Calculated properties

When Cd₃HgLi₄S₆ [P4₂cm] is calculated with r2SCAN+rVV10, the mass per unit volume is 4.28 g/cm3, the signed distance to the hull of all other phases (positive above) is 43 meV per atom and the atomization energy per atom is 3.10 eV per atom.

We ran r²SCAN on In₁₄ScYO₂₄ [R3] (nonmagnetic calculation) and found that its mass per unit volume is 6.90 g/cm3 and its atomization energy per atom is 4.82 eV per atom.

We ran r²SCAN on Na₃SF [Im3̄] and found that its mass per unit volume is 2.37 g/cm3, its signed distance to the hull of all other phases (positive above) is 43 meV per atom and its atomization energy per atom is 3.32 eV per atom.

We ran r²SCAN on Al₃Ga₄Zn₃Ge₃N₁₃ [P2₁] and found that its mass per unit volume is 5.48 g/cm3, its signed distance to the hull of all other phases (positive above) is 9 meV per atom and its atomization energy per atom is 4.59 eV per atom.

When PbIn₂Ti₃Hf₄B₆N₂ [P3m1] is calculated with r²SCAN, the mass per unit volume is 9.64 g/cm3, the signed distance to the hull of all other phases (positive above) is 53 meV per atom and the total density of states (TDOS) at E_F is 0.26 per eV per atom.

We ran PBEsol on Nb₄LiNa₃O₁₂ [R3̄] and found that its mass per unit volume is 4.28 g/cm3.

When TaCo₂Ge [I4/mmm] is calculated with r²SCAN, the mass per unit volume is 11.94 g/cm3, the signed distance to the hull of all other phases (positive above) is 182 meV per atom, the atomization energy per atom is 5.47 eV per atom and the total density of states (TDOS) at E_F is 0.46 per eV per atom.

When Tl₂Zr₃B₄ [C2/m] is calculated with r²SCAN, the mass per unit volume is 9.07 g/cm3, the signed distance to the hull of all other phases (positive above) is 75 meV per atom, the atomization energy per atom is 5.79 eV per atom and the total density of states (TDOS) at E_F is 0.37 per eV per atom.